Calculated properties

Ta16B15 (space group #35) by r2SCAN, intrinsic part, bands filled at 300 K => spin-Hall conductivity (SHC) at the r²SCAN level -1414 ħ/e S/cm, σSH (r2SCAN, spin ∥ spin current) 168 ħ/e S/cm